{"compound": "A-type La2O3", "system": "substitutional Ge on the La site complexed with substitutional N on the O site, charge +1, spin 1/2, on the O site with 4 La at a mean 2.39 Å, about C1 symmetry, nucleus: La with 6 O at 2.33 to 2.64 Å and 1 N at 3.26 Å, 3.26 Å from the atom with the most spin", "method": "r2SCAN on HSE06 geometries", "remark": "this charge is never the stable one", "integrated spin magnetization in the atom's Voronoi volume [electrons]": -0.001}
{"compound": "gas-phase abstraction Cu(P(CH3)3)(acac) + CH3 → Cu(P(CH2)(CH3)2)(acac) + CH4", "system": "acac: acetylacetonate", "method": "r2SCAN-D4//ωB97X-D3(BJ)", "remark": "the same calculation in ωB97M-V missed its lab check on transition metals' reaction enthalpies", "heat of reaction ΔH at 298 K [kJ mol⁻¹]": -32.3}